Simulation summary

r²SCAN predicts that Rb2HgGe [Cmcm] has a mean atomic volume of 37.2 Å^3/atom.
r²SCAN predicts that AlZn2Ag [Pmm2, #25] has a mean atomic volume of 15.3 Å^3/atom.
r²SCAN predicts that NbKO2F [P4/mmm, #123] has a mean atomic volume of 13.7 Å^3/atom.
r²SCAN gives Nb13Ge3 [Fm-3] a mean atomic volume of 17.3 Å^3/atom.
r²SCAN predicts that V2Hg3O6 [P-1, #2] has a mean atomic volume of 15.3 Å^3/atom.
r²SCAN predicts that Ta3CuO8 [Ibam, #72] has a mean atomic volume of 11.2 Å^3/atom.
r2SCAN+rVV10 gives AlSi4C4N [Pmn2_1, #31] a mean atomic volume of 10.3 Å^3/atom.
r2SCAN+U gives K4ZnMnV4O14 [P42/m] a mean atomic volume of 16.7 Å^3/atom.
r²SCAN predicts that Ni7Sr8H24 [I4/mmm, #139] has a mean atomic volume of 10.2 Å^3/atom.
r²SCAN gives ZrNbSn [I4/mmm] a mean atomic volume of 21.2 Å^3/atom.
r²SCAN predicts that NbSc3N4 [Pm-3m, #221] has a mean atomic volume of 11.0 Å^3/atom.
r²SCAN predicts that ordered Sn0.5Ge0.5O [P4mm, #99] has a mean atomic volume of 15.9 Å^3/atom.